yttrium oxytelluride [No. 139] by rSCAN -> mean electron effective mass 1.72 m_e
C₄H₄Cl₂ [No. 2] by rSCAN -> mean electron effective mass 1.42 m_e
Ba4AsI5 [Immm] by DFT-PBEsol -> mean electron effective mass 0.46 m_e
YScTl2S4 [P2/m] by DFT-PBEsol -> mean electron effective mass 0.80 m_e
C₅H₄O₃ [No. 14], at 8 GPa by r²SCAN+D4 -> mean electron effective mass 2.20 m_e
rock-salt SrO [Fm-3m], +3% biaxial strain in the (110) plane by DFT-r2SCAN -> mean electron effective mass 0.52 m_e; vs experiment: unstrained SrO (Fm-3m): electron mass = 0.77 m_e (polaron, Hall mobility)
SiP2O6F2 [P-3], +1.5% biaxial strain in the (0001) plane by rev-vdW-DF2 -> mean electron effective mass 0.56 m_e
Y3BiO7 [Cmcm] by DFT-PBEsol -> mean electron effective mass 0.59 m_e